DFT results

Q: What does harmonic transition-state theory on optB88-vdW//rev-vdW-DF2 give for the reaction IrCl3* → IrCl2* + Cl* on Ir(111) (remark: the same calculation in rev-vdW-DF2 missed its lab check on barriers; it probably has a faster way to split)?
A: The log10 of the forward rate constant in s⁻¹ (200 °C) is 9.0, the log10 of the forward rate constant in s⁻¹ (300 °C) is 9.7, the log10 of the forward rate constant in s⁻¹ (400 °C) is 10.2 and the log10 of the reaction probability per collision from the gas (300 °C) is 0.0.

Task: estimate the harmonic transition-state theory on optB88-vdW//rev-vdW-DF2 result for the reaction MoF* → Mo* + F* on Mo/Si-terminated tetragonal MoSi2(110) (remark: the same calculation in rev-vdW-DF2 missed its lab check on barriers).
Answer: log10 of the forward rate constant in s⁻¹ (200 °C) 2.7, log10 of the forward rate constant in s⁻¹ (300 °C) 4.4, log10 of the forward rate constant in s⁻¹ (400 °C) 5.6 and log10 of the backward rate constant in s⁻¹ (300 °C, per site at unit coverages) 11.5